| compound | symmetry | system | theory | remark | conduction-band effective mass [m0] | expt. |
|---|---|---|---|---|---|---|
| rhombohedral tungsten disulphide | - | 2D sheet, 4 layers | LDA | - | 0.59 | - |
| Hf3S4Se2 | C2/m, No. 12 | 2D sheet, 1 layer | rev-vdW-DF2 | doubtful | 0.40 | - |
| FeBiLaScO6 | R3, No. 146 | - | AM05+U | not the ground state; doubtful | 2.41 | - |
| Mo2W2SeSTe6 | Cm, No. 8 | - | optB88-vdW | doubtful: the gap is so narrow that the bands may be inverted | 0.70 | - |
| AgKCsSbCl6 | F-43m, No. 216 | - | PBE | - | 0.36 | - |
| MoWSTe3 | Pm, No. 6 | - | LDA | - | 0.60 | - |
| Ga2TeSe | P-3m1 | sheet, 3 layers | r²SCAN+D3(BJ) | doubtful | 0.15 | - |
| ordered Al0.25In0.75P | P-43m, No. 215 | - | WC | - | 0.10 | - |
| PAsO4 | Pnma, No. 62 | - | r²SCAN+D3(BJ) | - | 1.18 | - |
| tin mercury selenide SnHgSe2 | Cm, No. 8 | 2D sheet, 2 layers | PBE+D3 | - | 0.28 | - |
| Sn2ZrSeS5 | - | 2D sheet | r²SCAN | - | 0.69 | - |
| δ-GaSe | P63mc | - | LDA | - | 0.10 | GaSe (phase not stated): electron mass = 1.6 m_e (along c) |